Task: estimate the PBEsol on r2SCAN+rVV10 geometries result for an M-phase (P21/c) Hf0.5Zr0.5O2 (001) film with 6 layers of metal ions and vacuum on both sides (Hf and Zr in alternate planes, 2×1 cell, bare, doped with 2 Nd for Hf and 1 O vacancy per 53 Å² cell, dopants in the middle layers) (remark: not checked against measurements).
Answer: solution energy of neodymium for host + hexagonal Nd2O3 → Nd-doped host + monoclinic HfO2 0.363 eV per Nd